Task: estimate the TASK result for tetragonal Zr<sub>2</sub>HfN<sub>4</sub> [I-42d, No. 122].
Answer: calculated min. direct gap minus E<sub>g</sub> (TASK mGGA) 0.00 eV

Q: What does DFT (r2SCAN) give for rhombohedral WLiO<sub>3</sub> [R3c, No. 161]?
A: The shear modulus μ is 102 GPa and the Young's modulus is 247 GPa.

Q: What does DFT (r2SCAN) give for the hexagonal Ir<sub>3</sub>Ni<sub>2</sub>La (30-31) surface [P6/mmm, No. 191] (spin polarization neglected)?
A: The workfunction is 4.17 eV.

Q: What does r2SCAN with independent particles and HSE06's gap give for rhombohedral WCa<sub>3</sub>O<sub>6</sub> [R3, No. 146] (gap: HSE06, wavelength: 589, thickness: 500)?
A: The polarization anisotropy of the absorption onset is 0.01 eV, the absorption coefficient at 589 nm is 0.00 per μm, the photovoltaic efficiency limit for an absorber thickness of 500 nm is 0.0 %, the electronic contribution to the relative permittivity at the independent-particle level is 3.87 and the Abbe number (ν<sub>d</sub>) is 29.8.